DFT results

Cu3Te4Cl3 (C222_1, #20) by r2SCAN+rVV10 → formation energy per atom -0.4 eV per atom
rock-salt TaC (Fm-3m) by r2SCAN+rVV10 → formation energy per atom -0.7 eV per atom [experimental value: formation enthalpy = -144.1 kJ/mol (298 K)]
SrIrIn4 (Pmma) by r2SCAN → formation energy per atom -0.5 eV per atom
BiCdO2Cl (P4mm, #99) by r2SCAN+rVV10 → formation energy per atom -1.4 eV per atom
MnCo2B (Pnma, #62) by r2SCAN → formation energy per atom -0.3 eV per atom
CaNbN2 (P4/nmm, #129) by r2SCAN → formation energy per atom -1.1 eV per atom
Ti2TaSi6 (Cmcm, #63) by r2SCAN → formation energy per atom -0.5 eV per atom
Ba4FeO5 (Cmcm) by PBE+U → formation energy per atom -2.5 eV per atom
NaSr2LaTe4 (Pm, #6) by r2SCAN → formation energy per atom -1.8 eV per atom
Ba3Sc4O9 (R-3, #148) by r2SCAN → formation energy per atom -3.5 eV per atom
RhCdPb (Pnma, #62) by r2SCAN → formation energy per atom -0.1 eV per atom
NaH2P3O6F6 (C2/c) by r2SCAN+rVV10 → formation energy per atom -2.4 eV per atom
YThTeBr5 (Pm, #6) by rev-vdW-DF2 → formation energy per atom -1.7 eV per atom
K2NiFeO4 (I-4, #82) by r2SCAN → formation energy per atom -1.5 eV per atom
Li2NiCoO4 (Imma, #74) by r2SCAN → formation energy per atom -1.6 eV per atom
NiCrVO7 (P1, #1) by r2SCAN+U → formation energy per atom -1.6 eV per atom
Y2Nb3Si4 (P2_1/c, #14) by r2SCAN → formation energy per atom -0.9 eV per atom
Rb3ZnH5 (I4/mcm, #140) by r2SCAN → formation energy per atom -0.3 eV per atom
Na2LiNi3O6 (P-1, #2) by r2SCAN+U → formation energy per atom -1.4 eV per atom
Sr6Sb3Cl (R-3c, #167) by r2SCAN+rVV10 → formation energy per atom -1.4 eV per atom
LaCu3Fe4O12 (C2/m, #12) by HSE06 → formation energy per atom -1.4 eV per atom
K2BeSnTe4 (I-42m, #121) by r2SCAN+rVV10 → formation energy per atom -0.7 eV per atom
NaGd2CrS5 (Cmcm, #63) by PBE → formation energy per atom -1.5 eV per atom
BaFeBe2H8 (R-3m, #166) by r2SCAN → formation energy per atom -0.1 eV per atom